Task: estimate the r²SCAN+U result for Ru2VO6 (Pnnm).
Answer: total magnetic moment per atom 0.00 μB/atom

Task: estimate the DFT-r2SCAN result for BaMgMoO5 (C2/m).
Answer: total magnetic moment per atom 0.00 μB/atom

Q: What does r²SCAN+rVV10 give for Pb2InGaTe5 (P3m1)?
A: The total magnetic moment per atom is 0.00 μB/atom.

Task: estimate the DFT-r2SCAN result for Pt2IrO6 (P-3m1) (remark: the magnetic order is undecided).
Answer: total magnetic moment per atom 0.04 μB/atom

Task: estimate the DFT-r2SCAN result for Ta5Ge (R-3m).
Answer: total magnetic moment per atom 0.00 μB/atom

Q: What does r²SCANh give for TlCd2AuS4 (I4/m)?
A: The total magnetic moment per atom is 0.00 μB/atom.

Q: What does DFT-r2SCAN give for Fe4CoBe2Si (I4/mcm)?
A: The total magnetic moment per atom is 1.42 μB/atom.

Task: estimate the r²SCAN+rVV10 result for Sb2B3N3Te2S (P321).
Answer: total magnetic moment per atom 0.00 μB/atom

Task: estimate the HSE06+D3 result for FeHfZrS5 (C2/m).
Answer: total magnetic moment per atom 0.00 μB/atom

Task: estimate the DFT-r2SCAN result for Ag2HfSiO5 (I4/mmm).
Answer: total magnetic moment per atom 0.00 μB/atom

Task: estimate the DFT-r2SCAN result for La3ScGe3 (C2).
Answer: total magnetic moment per atom 0.00 μB/atom

Q: What does DFT-r2SCAN give for VCr3B8 (R-3m)?
A: The total magnetic moment per atom is 0.00 μB/atom.